Simulation summary

BiSbSe2Te, ultrathin sheet, double layer, interlayer rotation 180°, Se at the Sb top site | DFT-LDA | ionisation energy: 5.55 eV
Tl2O (thallous oxide), ultrathin sheet, parallel bilayer, Tl-on-O stacking | PBE+D3(BJ) | ionisation energy: 4.76 eV
Bi2Te2Se, ultrathin sheet | PBE+D3(BJ) | ionisation energy: 5.34 eV
MoTe2 (molybdenum(IV) telluride), ultrathin sheet, bilayer, 180° twist, Te above a hollow site | optB86b-vdW | ionisation energy: 5.07 eV
GaS (gallium monosulfide), ultrathin sheet, parallel bilayer, S-on-Ga stacking | rev-vdW-DF2 | ionisation energy: 6.13 eV
Bi2Te3 (bismuth(III) telluride), ultrathin sheet, bilayer, 0° twist, Te over deeper-lying Te | rSCAN | ionisation energy: 5.14 eV
TiSe2 (titanium(IV) selenide), ultrathin sheet, bilayer, parallel stacking, Se over Se | hybrid DFT (HSE06) | ionisation energy: 6.49 eV
GaSe (gallium(II) selenide), ultrathin sheet, bilayer, 180° twist, Se above a hollow site | DFT-LDA | ionisation energy: 5.66 eV
MgCl2 (magnesium dichloride), ultrathin sheet, bilayer, 0° twist, Cl over deeper-lying Cl | HSEsol | ionisation energy: 9.19 eV
CdInAlS4, ultrathin sheet, 2L, θ = 180°, S atop S | RPBE+D3 (remark: doubtful) | ionisation energy: 4.98 eV
GeBi2Te4, ultrathin sheet, double layer, interlayer rotation 180°, Te at the Bi top site | DFT-LDA (remark: doubtful: the smearing may have much effect on the result) | ionisation energy: 4.43 eV
SbGaSe2S, ultrathin sheet, double layer, interlayer rotation 180°, Se at the Sb top site | HSEsol (remark: doubtful) | ionisation energy: 5.49 eV
ordered In0.5Ga0.5S, ultrathin sheet, double layer, interlayer rotation 180°, S at the In top site | PBE+D3(BJ) (remark: doubtful) | ionisation energy: 6.34 eV
InTe (indium(II) telluride), ultrathin sheet | PBE+D3(BJ) | ionisation energy: 5.47 eV
MoSeTe, ultrathin sheet, parallel bilayer, Te-on-Se stacking | DFT (r2SCAN) (remark: doubtful) | ionisation energy: 5.69 eV
BiSbTe3, ultrathin sheet, parallel bilayer, Te-on-Sb stacking | PBE+D3(BJ) (remark: doubtful) | ionisation energy: 4.78 eV
PbI2 (lead diiodide), ultrathin sheet, 2L, θ = 180°, I aligned over a deeper I atom | r2SCAN+D3(BJ) | ionisation energy: 6.59 eV
HfSeTe, ultrathin sheet, parallel bilayer, Te-on-Hf stacking | vdW-DF2 (remark: doubtful) | ionisation energy: 5.33 eV
SnS2 (tin(IV) sulfide), ultrathin sheet | PBEsol+D3 | ionisation energy: 6.83 eV
GeSc2Se2Te2, ultrathin sheet, parallel bilayer, Se-on-Te stacking | rev-vdW-DF2 (remark: doubtful) | ionisation energy: 5.38 eV
WS2 (tungsten disulphide), ultrathin sheet, bilayer, 180° twist, S above a hollow site | hybrid DFT (HSE06) | ionisation energy: 5.81 eV
InSe, sheet, two layers, turned 180°, Se over In | r2SCAN+rVV10 | ionisation energy: 5.94 eV
ZrAsBr, sheet, two layers, parallel, As over As | DFT (r2SCAN) (remark: doubtful) | ionisation energy: 4.64 eV
CdBr2 (cadmium(II) bromide), ultrathin sheet, 2L, θ = 180°, Br aligned over a deeper Br atom | HSEsol | ionisation energy: 8.09 eV